| Crystal | Space group | Case | Method | Remark | Result |
|---|---|---|---|---|---|
| La2Ni2SbAs | P-6m2 | (0001) surface, ending in La over NiAs | r2SCAN | - | E_vac − EF 3.2 eV |
| L12 Tl3Y | - | dilute Au solute | r2SCAN | it replaces Tl | ΔH_soln (at solute saturation) 0.60 eV; solute relaxation volume -10.4 Å³ per solute atom |
| FeTaGe | Pnma | neutral vacant iron site (Va_Fe), Fe-rich | r2SCAN | - | defect formation energy 0.8 eV |
| Y3Co4B4N3 | I4/mmm | (001) surface, ending in N over Y | r2SCAN | - | Δz of surface N (positive away from the slab center) 0.00 Å |
| (001) CoScSi surface | Pnma | outermost layer Sc, subsurface Si | r2SCAN | - | magnetic moment within the atomic spheres of the uppermost Co atoms 1.05 μ_B |
| 4H-SiC | P63mc | interstitial C next to interstitial C | HSE06 | shallow levels aren't counted | q_max (most positive stable charge) 2 e; min. stable charge state 0 e |
| Mg2HgTe3 | Cc | - | r²SCAN+rVV10 | - | computed E_gap 1.7 eV |
| (101) Pt2YB2C surface | I4/mmm | outermost layer Pt, subsurface B | r2SCAN | - | E_vac − EF 5.0 eV |
| M-TaYO4 | - | chlorine at the oxygen position (Cl_O), site 8f at 0.16 0.29 0.66 | r²SCAN with HSE06 band edges | further charges may be stable | (0/+) donor level above the valence band 4.26 eV; (0/+) donor level below the conduction band 1.46 eV |
| RuxGe1−xO2 (x = 0.25) | P42/mnm | random alloy | HSE06 | - | computed E_gap 2.2 eV |
| (110) Cs2B12H12 surface | Fm-3 | outermost layer H, subsurface 2 H, B and B2H2, from the bulk band edges | HSE06 | - | electron affinity (EA) 1.4 eV |
| Sn7GeO16 | Immm | - | r2SCAN | - | Ge–O nearest-neighbor distance 1.92 Å; Sn–O nearest-neighbor distance 2.02 Å |
| PrCu3Ru4O12 | Im-3 | (110) surface, ending in half a plane of O over O | r2SCAN | - | E_vac − EF 4.8 eV |
| ZrHfO4 | Pc | tungsten at the hafnium position next to interstitial hydrogen (W_Hf–H_i), an ordered alloy | PBE0 | some electrons of W_Hf–H_i(-5) may be the host's own; W_Hf–H_i(-5) may not be converged; the host may rearrange around W_Hf–H_i(-5); some electrons of W_Hf(-4) may be the host's own | pair binding energy for (W_Hf–H_i)^5- formed from W_Hf^4- + H_i^- (energy released on pairing) 0.23 eV |
| trirutile Ta2ZnO6 | - | lithium at the zinc position (Li_Zn), in the growth that favours it most | r²SCAN with HSE06 band edges | further charges may be stable | defect formation energy E^f for a mid-gap Fermi level 0.11 eV |
| (01-1) Co2P3O10 surface | P-1 | outermost layer O, subsurface Co2O3 | r²SCAN+U | - | Δz of surface O (positive away from the slab center) -0.06 Å |